harmonic transition-state theory on optB88-vdW//rev-vdW-DF2 run on reaction Rh(MeCp)(chd)* → Rh(cyclo[CH2CHCHCHCHCH])(MeCp)* + H* on Rh(211) precovered with 7.3 CO per nm², 1.78 nm² cell, chd: 1,3-cyclohexadiene (remark: the same calculation in rev-vdW-DF2 missed its lab check on clean surfaces' barriers; the barrier may be too low, as DFT didn't follow the whole path; may be too fast, as any rise to the separated fragments isn't counted) finished: log10 of the forward rate constant in s⁻¹ (200 °C) = 6.9, log10 of the forward rate constant in s⁻¹ (300 °C) = 8.1, log10 of the forward rate constant in s⁻¹ (400 °C) = 9.0, log10 of the reaction probability per collision from the gas (300 °C, if the layer doesn't block it) = 0.0
harmonic transition-state theory on optB88-vdW//rev-vdW-DF2 run on the reaction Ir(C2H4)2(Cp)* → Ir(cyclo[CCHCHCHCH])(C2H4)2* + H* on Ir(111) precovered with 3.7 NH per nm², 1.61 nm² cell (remark: the same calculation in rev-vdW-DF2 missed its lab check on clean surfaces' barriers; the layer has a lower arrangement that the search missed; the layer rearranges into a lower form than its reference; the search may have missed a lower arrangement of the layer; may be too fast, as any rise to the separated fragments isn't counted) finished: log10 of the forward rate constant in s⁻¹ (200 °C) = 9.2, log10 of the forward rate constant in s⁻¹ (300 °C) = 9.8, log10 of the forward rate constant in s⁻¹ (400 °C) = 10.2
harmonic transition-state theory on RPBE//rev-vdW-DF2 run on reaction Ru(EtCp)(dmpd)* → Ru(dmpd)* + (EtCp)* on Ru(0001) precovered with 1.3 dmpd per nm², 1.59 nm² cell, dmpd: 2,4-dimethylpentadienyl (remark: the path may rise further; a lower path may have been missed; only an estimate, as no saddle converged; may be too fast, as any rise to the separated fragments isn't counted; the reactant is unbound in this method, so this means little) finished: log10 of the forward rate constant in s⁻¹ (200 °C) = -17.1, log10 of the forward rate constant in s⁻¹ (300 °C) = -11.8, log10 of the forward rate constant in s⁻¹ (400 °C) = -8.1
harmonic transition-state theory on optB88-vdW//rev-vdW-DF2 run on HCOOH* dissociation to COOH* + H* on N(CH3)2/Mo(110) with 4.5 N(CH3)2 species/nm², slab cell with a surface area of 1.12 nm² (remark: the same calculation in rev-vdW-DF2 missed its lab check on clean surfaces' barriers; the layer rearranges into a higher form than its reference, and a lower one may exist) finished: log10 of the forward rate constant in s⁻¹ (200 °C) = 10.2, log10 of the forward rate constant in s⁻¹ (300 °C) = 10.7, log10 of the forward rate constant in s⁻¹ (400 °C) = 11.0, log10 of the backward rate constant in s⁻¹ (300 °C, per site at unit coverages) = 4.8